formula, symmetry, case, functional, remark, result
ZrTi6N7, #139, "Cl_N (site 1 of 4), with 14.3% chlorine", PBEsol+DMFT, -, maximum long-time d-shell magnetic moment in the paramagnetic phase 0.155 μ_B; maximum equal-time d-shell moment 1.581 μ_B
TaPd3, #194, -, PBEsol+DMFT, -, maximum long-time d-shell magnetic moment in the paramagnetic phase 0.014 μ_B; maximum equal-time d-shell moment 0.772 μ_B; mass enhancement m*/m 1.014
YMnAlS4, #74, -, PBEsol+DMFT, not the ground state, maximum long-time d-shell magnetic moment in the paramagnetic phase 4.497 μ_B; maximum equal-time d-shell moment 4.541 μ_B
Pt2Co2SiGe, P4mm, -, PBEsol+DMFT, -, maximum long-time d-shell magnetic moment in the paramagnetic phase 0.342 μ_B; maximum equal-time d-shell moment 1.405 μ_B
Ni5GeS2, I4/mmm, "sheet, 1 layer", PBEsol+DMFT, -, maximum long-time d-shell magnetic moment in the paramagnetic phase 0.105 μ_B; maximum equal-time d-shell moment 1.037 μ_B; mass enhancement m*/m 1.386
stannite Cu2HgSnTe4, -, "Cr_Sn, 1 of 4 replaced", PBEsol+DMFT, -, maximum long-time d-shell magnetic moment in the paramagnetic phase 4.066 μ_B; maximum equal-time d-shell moment 4.203 μ_B
cubic perovskite strontium ferrate(IV), #221, -, PBEsol+DMFT, -, maximum long-time d-shell magnetic moment in the paramagnetic phase 3.702 μ_B; maximum equal-time d-shell moment 3.869 μ_B
W3Ni2N, #213, "P_N, 1 of 4 replaced", PBEsol+DMFT, -, maximum long-time d-shell magnetic moment in the paramagnetic phase 0.087 μ_B; maximum equal-time d-shell moment 1.068 μ_B
LiTaCoAl, #216, "V_Ta⁰, 32-site supercell", PBEsol+DMFT, -, maximum long-time d-shell magnetic moment in the paramagnetic phase 0.159 μ_B; maximum equal-time d-shell moment 1.417 μ_B
Al8C3N4, #166, "Cu_Al (next to 1 C and 3 N), 1 of 24 replaced", PBEsol+DMFT, -, maximum long-time d-shell magnetic moment in the paramagnetic phase 0.294 μ_B; maximum equal-time d-shell moment 0.642 μ_B
Ti3AlB4, #47, "V_Ti⁰ (12-fold site), 32-site supercell", PBEsol+DMFT, -, maximum long-time d-shell magnetic moment in the paramagnetic phase 0.153 μ_B; maximum equal-time d-shell moment 1.585 μ_B
FeCo3Si4, #146, -, PBEsol+DMFT, -, maximum long-time d-shell magnetic moment in the paramagnetic phase 0.348 μ_B; maximum equal-time d-shell moment 1.625 μ_B